Computed values

BaCa2N2 [P-3m1] was studied in r2SCAN+rVV10, where its bulk modulus equals 69 GPa.